DFT results

| compound | system | method | remark | average polar shift of Ti in the a direction [angstrom] | polar displacement parallel to b averaged over titanium sites [angstrom] | average polar displacement of Ti along c [angstrom] |
|---|---|---|---|---|---|---|
| Ruddlesden-Popper Sr₃Ti₂O₇ with 1 Sr replaced by K and 1 Ti replaced by Ta per 2 formula units | lowest arrangement found, stress-free, space group Amm2, the ideal Ruddlesden-Popper cell's axes a ≤ b | r2SCAN+rVV10 | not checked against measurements; includes local shifts around the defects | 0.000 | 0.000 | 0.020 |